Simulation summary

GaZr3C (Cmcm) was studied in WC (remark: doubtful: it includes the strain energy of another functional's geometry), where its E_form equals -0.8 eV/atom.
Within r2SCAN meta-GGA, Ti3GeN (Cmcm) is found to have a density of states within about 0.4 eV of the Fermi energy of 0.518 states/eV per atom.
CuAgRbCsTe2 (P-6m2) (superlattice with a 2 + 2 repeat) was studied in TPSSh, where its calculated band gap Eg equals 1.2 eV.
NbTaZrN (P4mm) (superlattice with a 1 + 1 repeat) was studied in BEEF-vdW, where its density of states within about 0.4 eV of the Fermi energy equals 0.745 states/eV per atom.
Within MVS, BiSbTe2Se2 (Cm) (superlattice with a 1 + 1 repeat) is found to have a conduction-band effective mass of 0.24 m₀.
Sn2Ir2Mg (Pmmn) was studied in r2SCAN meta-GGA, where its E_form equals -0.4 eV/atom.
Within r2SCAN meta-GGA, Cu5RhMo2 (Amm2) is found to have an E_form of 0.3 eV/atom.
Within EAM (force field), Cu6PtNi (P4/nmm) (superlattice with a 2 + 2 repeat) is found to have a bulk modulus K of 143 GPa.
Pt2Rh2CuAl3 (Pmm2) (2 + 2 superlattice) was studied in PBEsol+DMFT, where its largest paramagnetic-state d-shell local moment at long times equals 0.054 Bohr magnetons, its largest instantaneous d-shell moment m_inst equals 1.127 Bohr magnetons and its mass enhancement factor equals 1.049.
Within TASK, rock-salt lead monoselenide is found to have a calculated band gap Eg of 1.2 eV. As measured, it has a band gap of 0.28 eV (cubic).
CoFeC (P2/m) (superlattice with a 1 + 1 repeat) was studied in PET-OMat-S (machine-learned potential), where its average volume per atom equals 9 Å^3/atom.
TaNbAs4 (P2/m) (1 + 1 superlattice) was studied in r2SCAN meta-GGA, where its E_form equals -0.6 eV/atom.